DFT results

Ca2AlO3Br in P4/nmm
functional: r2SCAN+rVV10
formation enthalpy: -3.1 eV per atom

Cu1.083Ag1.917PSe4 in Pmn2_1, random substitutional alloy
functional: r2SCAN
formation enthalpy: -0.2 eV per atom

Rb3Mg2Br7 (rubidium magnesium bromide) in Cmmm
functional: r2SCAN+rVV10
formation enthalpy: -1.8 eV per atom

monoclinic barium disilicate
functional: r2SCAN
formation enthalpy: -3.2 eV per atom
observed: BaSi2O5 (Pnma): formation enthalpy = -2553.1 kJ/mol (298 K)